- amorphous indium gallium oxide with an atomic In:Ga ratio of 1:1, O atom (neighbours Ga at 1.84 Å (which has 4 O), In at 2.06 Å (4 O), In at 2.27 Å (6 O); H at 2.05 Å; 2.05 Å from the defect) at interstitial H (charge 0; as H on metal; nearest metals In at 1.9 Å, Ga at 2.3 Å, In at 2.5 Å, Ga at 2.9 Å and In at 3.1 Å): DFT-r2SCAN (remark: a learned potential made the glass; the structure isn't a minimum in HSE06; this form is never the stable one in HSE06) s-orbital spin population in the atom's PAW sphere 0.004 electrons, spin-up minus spin-down p occupancy of the atom's PAW sphere 0.128 electrons
- 4H-carborundum, point defect Auᵢ, atoms exchanged with reservoirs of the pure elements: DFT-HSE06 (remark: a lower state may be missing; not checked against measurements) midgap formation energy 9.85 eV, q minimizing the formation energy E_f(q) at E_F = E_g/2 above the VBM 1 e, charge-state +1 formation energy (E_F at the VB maximum) 8.28 eV, charge-state -1 formation energy (E_F at the VB maximum) 12.83 eV
- reduced-density amorphous InGaZnO₄ (ρ = 4.75 g cm⁻³), In atom (neighbours O at 2.07, 2.13, 2.13, 2.17 and 2.17 Å; nearest metal Ga at 2.98 Å; 4.66 Å from the defect) at an O vacancy holding one H (charge 0; as H on metal; the missing O was bonded to 2 Ga and 1 Zn; nearest metals Zn at 1.7 Å, Ga at 1.7 Å, Ga at 2.7 Å, Ga at 3.6 Å and In at 3.8 Å): HSE06 on r²SCAN geometries (remark: not checked against measurements; a learned potential made the glass; it may ionize in a larger cell; this method's Ga and In couplings were 30 to 70% too small in two measured radicals; the isotropic part lacks core polarization; this form is never the stable one in HSE06) isotropic ¹¹⁵In HFCC 137 MHz, principal ¹¹⁵In hyperfine coupling constant of least magnitude 135 MHz, second-strongest principal hyperfine coupling to the indium-115 nucleus 137 MHz, principal ¹¹⁵In hyperfine coupling constant of greatest magnitude 139 MHz
- bare Ru(0001) surface, reaction AlMe2(OiPr) → AlMe(OiPr)* + Me* (AlMe2(OiPr) = isopropoxodimethylaluminium) at a full inhibitor layer of aniline (bound by aniline → C6H6N* + ½ H2; 1.9 per nm²), slab cell with a surface area of 1.57 nm²: optB88-vdW//r²SCAN+rVV10 (remark: not checked against measurements) transition-state energy referenced to the reactants at infinite separation -1.07 eV, barrier height measured from the adsorbed state 0.78 eV, energy of the adsorbed products relative to the separated reactants -1.28 eV
- H-passivated Si₀.₅Ge₀.₅(100)-2×1 surface with one H atom per dimer atom, band of the Ge-H stretch of GeH bonded to two Ge and Si (one mode per cell) at the reacting site before the step Si-H* + Hf(NMe2)4 → Si-Hf(NMe2)3* + HNMe2, A_cell = 1.2 nm²: DFT-PBEsol (remark: not checked against measurements; one random arrangement of the alloy) absolute IR intensity A per cell (E-field perpendicular to the surface) 15 km/mol
- a-Si₃N₄ with 4.3 NH₂/nm² and 4.3 NH/nm², reaction N-H* + BCl3 → N-BCl2* + HCl, at a gas pressure of 10 Pa, in a 1.16 nm² simulation cell: transition-state theory on optB88-vdW//r²SCAN+rVV10 (remark: r2SCAN+rVV10 missed its lab check on sticking probabilities; its edge-sharing tetrahedra may be unusually reactive; one patch of a glass that a learned potential made; the slab has a lower form) log10 of the fraction of impinging molecules that react at 250 °C 0.0
- t-Hf₀.₅Zr₀.₅O₂ (101) slab in vacuum (P42/nmc, 8 cation layers), indexing cell 3.6 × 3.6 × 5.2 Å, alternate-plane Hf/Zr order, substitution per face: 4 × (2 F for one O) per 45 Å²: one-shot HSE06 on r²SCAN+rVV10 orbitals and geometries (remark: not checked against measurements; the film left that phase as it relaxed, and what it became depends on the search) excess energy normalised to surface area, averaged over both sides, taking the crystal and free HF and H₂O at 0 K as zero -1.173 J m⁻², excess energy over the bulk monoclinic (P21/c) polymorph and free HF and H₂O molecules at 0 K -80.4 meV per cation, energy of the exchange reaction between the bare film and HF, evolving H₂O, per O replaced by 2 F (negative if exothermic) -1.654 eV
- Si_C near the interface of SiO₂ with the polar (0001) and (000-1) faces of 4H-SiC, C-terminated (000-1) 4H-SiC/SiO₂ interface 2, site 0.4 Å from it on the 4H-SiC side, bonded to 4 Si: TASK (remark: one site in one model; one charge is only metastable; includes a wider rearrangement of the stack; not converged with the cell's size; the same calculation in HSE06 missed its lab check) 0/-2 trap level above the valence band edge of 4H-SiC 3.62 eV